amorphous indium gallium oxide with an atomic In:Ga ratio of 2:1, In atom (bonded to 5 O; 3.37 Å from the defect) at an O vacancy (charge +2; the missing O was bonded to 2 In and 1 Ga; nearest metals Ga at 2.1 Å, In at 2.3 Å, In at 2.4 Å, In at 3.4 Å and In at 3.6 Å) by DFT-r2SCAN (remark: such values missed their lab check, which had only other elements; a learned potential made the glass) => ¹¹⁵In quadrupolar coupling constant C_Q 274 MHz, EFG tensor asymmetry 0.12
gas-phase dissociative ionization e⁻ + SbMe2(OSiMe3) → SbMe2 + OSiMe3⁺ (rearranged) + 2 e⁻ by CCSD(T)//ωB97X-D3(BJ) (remark: not checked against measurements) => thermodynamic energy threshold E_thr at 0 K 9.85 eV
amorphous In-Ga-Zn-O (In:Ga:Zn = 2:3:1), O atom (bonded to 1 In, 1 Ga and 1 Zn at 1.84 to 2.04 Å), pristine, quenched model 7 by DFT-r2SCAN (remark: such values missed their lab check; a learned potential made the glass) => nuclear quadrupole coupling constant C_Q of ¹⁷O 4.54 MHz, EFG tensor asymmetry 0.69
initially bare cubic TaN(100), then modified (N replaced by O: 1.3 per nm²), recoil ejection of O from the surface, kick along the outward normal to the O atom, which has 1 O-Ta bond to the surface and is outermost, 0.77 nm² cell at 0 K by PBEsol on r2SCAN geometries (remark: not checked against measurements; may be of another electronic state than r2SCAN's) => neutral O removal energy at frozen geometry 9.23 eV
hafnium silicate (space group No. 141), La_Hf–v_O, charge 0, spin 1/2, about Cs symmetry, nucleus: Si with 3 O at 1.61 to 1.62 Å, with the most spin by r2SCAN on HSE06 geometries (remark: this charge is never the stable one) => Voronoi spin population of the atom 0.549 electrons
cleavage of the Si–O bond by aqueous OH⁻ in the SiF₃-OSiH₃ cluster model of SiO₂, 6 added explicit waters, c(etchant) = 1 mol/L, along the associative path by LC-ωPBE-D3(BJ)/SMD//B3LYP-D4 (remark: this method missed its lab check) => ΔG(separated reactants → reactant complex) at 25 °C 33.1 kJ/mol, G(first intermediate, adduct) − G(separated reactants) at 25 °C -76.3 kJ/mol, free energy of the second transition state (formation of the Si–O bond) relative to the isolated reactants at 25 °C -47.0 kJ/mol, ΔG of the second intermediate vs. separated reactants (adduct, 25 °C) -54.6 kJ/mol, Int3 adduct free energy vs. free reactants (25 °C) -29.0 kJ/mol, ΔG(INT4) vs. separated reactants (adduct, 25 °C) -38.5 kJ/mol
titanium diboride (space group No. 191), solute Re atoms, chemical potentials bounded by the elemental phases or spontaneous vacancy formation, competing compounds not considered by DFT-r2SCAN (remark: not checked against measurements; may not be converged with the cell's size; this route is in doubt) => equilibrium activation energy for diffusion by the interstitial mechanism, relative to its most stable site (Ti-rich limit) 10.41 eV, equilibrium activation energy for diffusion by the interstitial mechanism, relative to its most stable site (B-rich limit) 13.77 eV
bixbyite scandium oxide, N_O–Zr_Sc, charge 0, on the Sc site with 6 O at 2.08 to 2.16 Å, atom: Zr with 1 N at 2.02 Å and 5 O at 2.09 to 2.19 Å, part of the defect by DFT-r2SCAN => Zr Bader charge q (ground state) 2.51 e
Al₀.₇₅Sc₀.₂₅N (wurtzite), Hf content 6.25% of cation sites, compensating cation vacancies 2.08% of cation sites, (0001) layer, -1% biaxial strain, one quasi-random Al₃₂Sc₁₂Hf₃N₄₈ structure, lowest polarization-inversion path found with no constraint on the path, 48 formula units by DFT (LDA) (remark: not checked against measurements) => switching barrier Eb 62.7 meV per formula unit
SiH₃CH₃(a) → SiH₂CH₃(a) + H(a) on Si-terminated C54-TiSi₂(111) with 8.8 atoms/nm² of predeposited Si, periodic surface cell of 1.36 square nanometres by RPBE//rev-vdW-DF2 (remark: the reactant is unbound in this method, so this means little) => ETS − EIS, with the adsorbed reactant as initial state 0.98 eV
vacuum-separated ZrO₂ (1̄11) slab containing 6 cation layers and constructed from the monoclinic structure (space group P21/c), bare, 1 Ta_Zr and 1 N_O per surface cell of 44 Å², dopants in the cation layer just below the surface by r2SCAN+rVV10 (remark: not checked against measurements) => mean bond-vector displacement upon doping in cation plane 1 from the face nearest the dopants 0.07 angstrom, mean bond-vector displacement upon doping in cation plane 2 from the face nearest the dopants 0.10 angstrom, mean bond-vector displacement upon doping in cation plane 3 from the face nearest the dopants 0.04 angstrom, mean bond-vector displacement upon doping in cation plane 4 from the face nearest the dopants 0.02 angstrom, mean bond-vector displacement upon doping in cation plane 5 from the face nearest the dopants 0.01 angstrom, mean bond-vector displacement upon doping in cation plane 6 from the face nearest the dopants 0.00 angstrom
*CNH₂ → *CNH + *H on the Si/Ti-terminated Ti₅Si₃(0001) facet by RPBE//rev-vdW-DF2 (remark: not checked against measurements; the program warned about an electronic state; an adsorbed atom has sunk below the surface) => reaction energy with each species adsorbed separately -1.08 eV
an O dangling bond (backed by two Hf) near the interface of amorphous HfO2 on monolayer MoS2, 1.2 Å into the amorphous HfO2 from interface 1, total charge 0, reaction: O-H → bare O + H on a nearby anion by r2SCAN+rVV10 + harmonic transition-state theory (remark: one path at one site in one model; the products have a lower arrangement; only H's modes are counted; no tunnelling; not checked against measurements) => H/D KIE for the reverse step at 125 °C 3.8, H/D KIE for the reverse step at 400 °C 2.4
Ge substituting for Al at the Σ5 (310)[001] symmetric tilt grain boundary in θ-CuAl₂, site of lowest segregation energy, one solute atom per 0.91 nm² by DFT-r2SCAN => shortest Ge–Cu interatomic distance involving the solute 2.55 angstrom, shortest Ge–Al interatomic distance involving the solute 2.58 angstrom, QTAIM charge of the Ge solute -1.23 e, site volume of the Ge solute from Voronoi tessellation 15.6 Å3
Au Σ3 (111)[11̄0] symmetric tilt grain boundary (fcc), elongated perpendicular to the interface at 0 K, in-plane lattice constrained, 12-site bicrystal, least width 2.9 Å, interfaces separated by 14 Å, 450 eV cutoff by DFT-r2SCAN (remark: not checked against measurements) => last normal stress before it first gives way 10.6 GPa
zinc-blende aluminum antimonide, O_Sb defect, charge state +1, O relaxed off-center by PBEsol (partly with r2SCAN force constants) + T-matrix (remark: not checked against measurements; the defect's scattering is probably a little low; a charged defect's resonance can depend on the cell's size) => lowest resonant phonon-scattering frequency, sharp or broad, from the scattering phase shifts 2.8 THz
gas-phase dissociative ionization e⁻ + SnEtCl3 → SnCl3 + C2H5⁺ + 2 e⁻ by CCSD(T)//ωB97X-D3(BJ) (remark: not checked against measurements) => thermodynamic energy threshold E_thr at 0 K 10.95 eV
the reactant complex of the gas-phase ligand exchange YCp3 + AlH3 → YHCp2 + AlH2Cp, singlet by ωB97M-V//ωB97X-D3(BJ) (remark: not checked against measurements) => enthalpy relative to the separated reactants at 298 K -52.8 kJ/mol
amorphous indium zinc oxide with an atomic In:Zn ratio of 2:1, O atom (bonded to 2 In and 2 Zn; 3.15 Å from the defect) at an O vacancy holding one H (charge -1; as H on metal; the missing O was bonded to 4 In; nearest metals In at 1.7 Å, In at 2.4 Å, In at 2.5 Å, In at 2.5 Å and Zn at 2.8 Å) by LAK on r2SCAN geometries (remark: such values missed their lab check; a learned potential made the glass; it may ionize in a larger cell; metals trap two of the electrons, and in HSE06 such forms are almost never as stable as charge +1; includes a lasting rearrangement of the glass) => nuclear quadrupole coupling constant C_Q of ¹⁷O 1.11 MHz
the aqueous cleavage of the Zr-N bond of ZrF3-NH2 (a cluster model of the oxidised surface of a nitride of Zr) by HF2⁻, 3 further explicit waters, etchant at 1 mol/L, a path on which the metal first binds the new group by PBE0-D3(BJ)/SMD//B3LYP-D4 (remark: this method missed its lab check; includes the metal's uptake of water; the metal may hold too few waters) => G(product complex) − G(separated reactants) at 25 °C -193.5 kJ/mol
cation–anion codoped Pca2₁ HfO₂ (Y on 6.25% of cation sites, H on 3.12% of anion sites), unstressed, disorder represented by a single Hf₃₀Y₂O₆₂H₂ quasirandom cell by DFT-r2SCAN (remark: not checked against measurements) => bulk modulus K (VRH) 214 GPa, shear modulus (Voigt–Reuss–Hill average) 111 GPa
Ru on Mo's site beside an adatom of H in free-standing monolayer 2H-MoS2 by dielectric-dependent range-separated hybrid r2SCAN => maximum stable defect charge q_max 1 e, lowest stable charge state -1 e
3C-SiC (F-43m) with Pb on 1.56% of the C sites (7.6×10²⁰ cm⁻³), periodic array of neutral dopants, at the undoped r2SCAN lattice, no spin-orbit coupling by DFT-r2SCAN (remark: not checked against measurements) => number of free carriers each dopant contributes to the host bands 0.00
Si(100)-(2×1), with one H on each dimer atom, etch step (*Si)2(*SiH)SiH → the surface without it + SiH2(g) (SiH2 leaving, with its neighbour's H), 1.18 nm² cell by RPBE//r2SCAN+rVV10 (remark: r2SCAN+rVV10 missed its lab check on barriers; for the first to leave a perfect terrace; the products lie above the transition state; the saddle covers only part of the step) => Ea 2.59 eV, effective barrier (largest energy rise from an earlier to a later state along the pathway, including desorption) 5.69 eV
breaking of the Nb-O bond in a cluster model of Nb₂O₅, NbO(OH)₂-ONbO(OH)₂, by aqueous H₂O₂ along a pathway that preserves the latter's O-O bond, with 3 extra explicit water molecules and 1 M etchant, route where the new group first attaches to the metal by r2SCAN-D4/SMD//B3LYP-D4 (remark: this method missed its lab check; includes the metal's uptake of water; the metal may hold too few waters; forms with a further bridge, which can be much lower, were left out) => ΔG(separated reactants → reactant complex) at 25 °C -26.4 kJ/mol, G_rel of intermediate 2 after coordination of a new non-water ligand to the metal and before bond cleavage (25 °C, reference: separated reactants) -30.0 kJ/mol, ΔG‡ for H transfer via TS3 measured from the separated reactants at 25 °C -32.3 kJ/mol
elementary step MoO₂Cl₂* → MoOCl₂* + O* on the Si termination of Mo₃Si(110) at 17.7 nm⁻² Mo precoverage, periodic surface cell of 1.35 square nanometres by rev-vdW-DF2 (remark: this method missed its lab check on clean surfaces' barriers; the barrier may be far too high, as the path may not begin at the reactant's lowest pose; the clean surface's value is doubtful) => transition-state destabilisation relative to the clean surface, both energies referenced to the gas (positive = less stable) -4.66 eV
4H-silicon carbide, Be_Si defect, 4H polytype, charge -2, C3v symmetry, local vibrational mode: the highest of 3, mostly of atoms other than the defect's Be, in a phonon gap by DFT-r2SCAN => fraction of the mode's kinetic energy on a C atom 1.90 Å from the defect's Be atom (largest fraction among 3 such atoms) 0.16, kinetic energy fraction of the mode localized on a C neighbor at 1.91 Å from the defect Be 0.16, mode KE fraction on one C at 1.90 Å from defect Be (2nd highest of 3 values) 0.14, 3rd largest fractional contribution to the mode kinetic energy among the 3 C neighbors 1.90 Å away from the Be of the defect 0.13
wurtzite Al0.75Sc0.25N with Ca on 8.33% of the cation sites and Hf on 8.33% of the cation sites, stress-free, one quasi-random Al28Sc12Hf4Ca4N48 cell by HSE06 on r2SCAN+rVV10 geometries (remark: this method missed its lab check) => computed band gap (counting any defect levels) 3.3 eV
gallium antimonide (space group No. 216), under uniaxial compression along [111], all other stress components relaxed by RPBE (remark: past the first instability in r2SCAN) => compressive Cauchy stress at a compressive strain of 16% 11.4 GPa, compressive Cauchy stress at a compressive strain of 17% 11.7 GPa, compressive Cauchy stress at a compressive strain of 18% 11.7 GPa, compressive Cauchy stress at a compressive strain of 19% 11.5 GPa, compressive Cauchy stress at a compressive strain of 20% 10.7 GPa
beta-silicon nitride, Tc_Si defect, total magnetic moment 1 μB for q = 0 and 0 μB for q = -1 by DFT-HSE06 (remark: such barriers missed their lab check, and real ones can be far lower) => height of the crossing point above the initial-state minimum in the configuration coordinate diagram, electron capture at q = 0 1.56 eV, Marcus electron-capture barrier, q = 0 1.49 eV, Marcus activation energy for hole capture by the defect in charge state -1 2.21 eV
O vacancy close to the Ge(111)/GeO₂ interface, 3.6 Å deep in the a-GeO₂ layer measured from interface 1, bonded to 2 Ge by DFT-HSE06 (remark: one site in one model) => net magnetic moment (spin only) in charge state 0 0.00 μ_B, closest Ge–Ge distance across the vacancy at charge 0 2.54 angstrom
Hf(CpH)(NH2)Cl adsorbed on Hf/N-terminated HfN(100) by rev-vdW-DF2 (remark: this method missed its lab check) => ΔEf (vs. Hf(s), CH₄(g), HCl(g), NH₃(g), H₂(g)) 0.38 eV